{"formula": "diamond cubic Si", "sg": "Fd-3m, No. 227", "case": "point defect S_Si, +2 charge state, Td symmetry", "xc": "RPBE at r²SCAN's lattice", "average distance between the defect S and its 4 neighbouring Si atoms in a supercell of 64 lattice sites sampled at a single k-point [Å]": 2.432}